First-principles data

monoclinic RbCr2HfO8 in C2/m; r2SCAN+U; local magnetic moment on Cr 0.44 μ_B